Calculated properties

DFT (PBE) gives the (001) surface of Sr2MnO4 [I4/mmm] (18.8 Å film) (remark: not the ground state; doubtful) a work function of 3.35 eV.
optB88-vdW gives the (001) facet of MoPt2 [Immm, no. 71] (4.1 Å film) a work function of 5.86 eV.
DFT (PBE) predicts that the (0001) facet of Pt2Si3 [P63/mmc, no. 194] (6.0 Å film) has a work function of 4.26 eV.
DFT (PBE) gives the (11-20) facet of CoAg [P-6m2, no. 187] (8.1 Å film) a work function of 4.18 eV.
DFT (PBE) predicts that the (010) facet of Ta2Mo3 [Fmmm, no. 69] (6.9 Å film) has a work function of 4.73 eV.
AM05 gives the (110) facet of α-Fe (9.9 Å film) a work function of 4.65 eV. In experiments on the (110) surface of Fe (Im-3m), the work function is 5.05 eV (bcc, single crystal, (110) face).
r²SCAN+rVV10 predicts that the (010) surface of Ni2GeSi [Pmc21] (11.3 Å film) has a work function of 4.44 eV.
DFT (PBEsol) gives the (11-20) facet of TaNbCN [R3m, no. 160] (6.3 Å film) a work function of 3.95 eV.